Calculated properties

## monoclinic Au<sub>7</sub>Ag<sub>2</sub>In<sub>2</sub> (110) [C2/m], 6.2 Å thick film
PBEsol results
remark: doubtful: the cells may differ in a second way, such as a distortion that only some of them made, so their differences needn't come from the stated change
density of electronic states g(E) within roughly 0.2 eV on either side of the Fermi level: 0.352 states/eV per atom

## monoclinic Y<sub>2</sub>OS<sub>2</sub> [P2<sub>1</sub>/c]
HSE06 results
theoretical largest energy gap near the Fermi level: 3.577 eV
theoretical gap between the highest occupied and lowest unoccupied levels: 3.577 eV

## tetragonal Sc<sub>5</sub>Ru<sub>4</sub>In (101) [P4/mmm], 12.6 Å thick film
HISS results
theoretical energy gap: 0.0 eV

## β-aluminum titanate [Cmcm], W<sub>Ti</sub>, sublattice concentration 1/6
MS0 results
net μ<sub>spin</sub> per cell: 1.999 μB
maximum local spin moment: 1.393 μB

## tetragonal AlB<sub>2</sub>P<sub>2</sub>As [I-4m2]
r2SCAN results
theoretical E<sub>g</sub> (direct): 0.927 eV

## Sr3MnN3 [P63/m], (0001) surface, 10.4 Å film
HSE06 results
ionization energy: 3.0 eV

## hafnium diselenide, nanosheet
vdW-DF3-opt1 results
ionization energy: 5.8 eV

## Ba2Cu2Cr2TeS5 [Pm]
r2SCAN results
remark: doubtful
electron effective mass: 0.98 m0

## RhPd4 [C2/m]
PBEsol results
remark: doubtful: it relaxed to a cell whose proportions differ from the given one's by over 8%
theoretical energy gap: 0.0 eV

## hexagonal Al<sub>2</sub>C [P6<sub>3</sub>/mmc], Al<sub>C</sub>[0], 54 atoms per supercell
HSE06 results
density of electronic states g(E) within roughly 0.4 eV on either side of the Fermi level: 0.126 states/eV per atom

## monoclinic Ni<sub>2</sub>Cu (001) [C2/c], 8.1 Å thick film
PBEsol+DMFT results
theoretical energy gap: 0.0 eV

## V2MoPd, (110) film, about 11 Å thick, with Zn for the outermost Pd
r2SCAN results
density of electronic states g(E) within roughly 0.2 eV on either side of the Fermi level: 1.258 states/eV per atom

## Mo2STe3 [C2/m], sheet, 4 layers
HISS+SOC results
ionization energy: 4.8 eV

## tetragonal Ti<sub>2</sub>Pd<sub>2</sub>Ni<sub>2</sub>InAl [P-4m2], Ag<sub>Pd</sub>, sublattice concentration 1/8
r2SCAN results
lattice constant a: 4.295 Å
unit-cell parameter c: 6.343 Å
mean dopant-site bond length (CN = 13): 2.828 Å
ΔV<sub>atom</sub>/V<sub>atom</sub>: 0.590 %

## tetragonal ordered Sn<sub>0.375</sub>Si<sub>0.625</sub> [I-42m], In<sub>Sn</sub> (site 2 of 2), sublattice concentration 1/15
HSE06 results
theoretical largest energy gap near the Fermi level: 1.004 eV
theoretical gap between the highest occupied and lowest unoccupied levels: 0.000 eV

## tetragonal V<sub>2</sub>CuAl [P4/mmm], Cu<sub>V</sub>[0], 32 atoms per supercell
PBEsol results
density of electronic states g(E) within roughly 0.4 eV on either side of the Fermi level: 0.779 states/eV per atom

## Ni4AgAl5 [P4/mmm], (110) surface, 8.1 Å film
HSE06 results
density of electronic states g(E) within roughly 0.2 eV on either side of the Fermi level: 0.333 states/eV per atom

## monoclinic ScBi<sub>3</sub>S<sub>6</sub> (001) [P2<sub>1</sub>/m], 11.0 Å thick film
HSE06 results
theoretical energy gap: 1.6 eV

## tetragonal Nb<sub>2</sub>Ir<sub>2</sub>GaBi [I-42d]
HSE06 results
lattice constant a: 6.145 Å
unit-cell parameter c: 12.26 Å
ρ<sub>calc</sub>: 12.18 g/cm^3
mean nearest-neighbour (NN) spacing: 2.596 Å
average distance d<sub>avg</sub> from Bi to the 4 nearest atoms: 2.706 Å

## trigonal CoAu<sub>3</sub>Al<sub>6</sub> [P3m1]
MACE-MPA-0 (machine-learned potential) results
wavenumber of the lowest-lying optical phonon at the Brillouin zone centre (negative if imaginary): 51.50 cm-1

## triclinic Pt<sub>7</sub>Ni<sub>4</sub> [P-1]
r2SCAN results
remark: doubtful
E<sub>f</sub>: -0.1 eV/atom

## InGaSe3 [Cmc21], sheet, 1 layer
r2SCAN+rVV10 results
theoretical E<sub>g</sub> (direct): 1.833 eV

## Ca2Ir2InSn3 [Cm], (010) surface, 8.7 Å film
HSE12s results
density of electronic states g(E) within roughly 0.2 eV on either side of the Fermi level: 0.459 states/eV per atom

## tetragonal MnAu<sub>3</sub> [I4/mmm]
PBEsol results
magnetic moment per atom: 1.1 μ_B/atom

## tetragonal Hf<sub>2</sub>NbAl [P4/mmm], v<sub>Hf</sub>[0], 32-atom simulation cell, with respect to the elemental phases
HSE06 results
remark: doubtful: it includes the strain energy of another functional's geometry
E<sub>f</sub>: 2.6 eV

## monoclinic Y<sub>3</sub>Ir<sub>7</sub>B<sub>2</sub> [C2/m], v<sub>B</sub>[0], 36-atom simulation cell, with respect to the elemental phases
HSE06 results
remark: doubtful: it includes the strain energy of another functional's geometry
E<sub>f</sub>: 1.9 eV

## monoclinic TiSiNbGe<sub>3</sub> (100) [C2], 6.4 Å thick film
PBEsol results
γ<sub>surf</sub>: 1.8 J/m^2

## Al8PAs3Sb4 [Pm], Zn substituting for Al (site 7 of 8), 1 in 16
r2SCAN results
lattice constant a: 7.300 Å
b lattice parameter: 4.081 Å
unit-cell parameter c: 13.70 Å
mean dopant-site bond length (CN = 4): 2.556 Å
ΔV<sub>atom</sub>/V<sub>atom</sub>: -0.591 %

## wolframite-type scandium tantalate, Nb<sub>Ta</sub>, sublattice concentration 1/4
PBEsol+DMFT results
largest persistent d-electron local moment in the paramagnet: 0.051 μB
maximum equal-time d-shell moment: 1.354 μB

## tetragonal LaMnFeSi<sub>2</sub> [I-4m2], v<sub>Fe</sub>[0], 25-atom simulation cell, with respect to the elemental phases
PBEsol results
E<sub>f</sub>: 2.2 eV

## orthorhombic NaB<sub>6</sub>C [Amm2]
PBEsol results
direction-averaged optical dielectric constant: 7.114
directionally averaged long-wavelength refractive index: 2.667

## hexagonal Zr<sub>3</sub>CuAl<sub>3</sub>Si<sub>2</sub> (10-10) [P-62m], 5.8 Å thick film
r2SCAN results
mean nearest-neighbour (NN) spacing: 2.564 Å
separation of the film's two opposite outermost atomic planes: 4.371 Å
smallest interatomic separation: 2.529 Å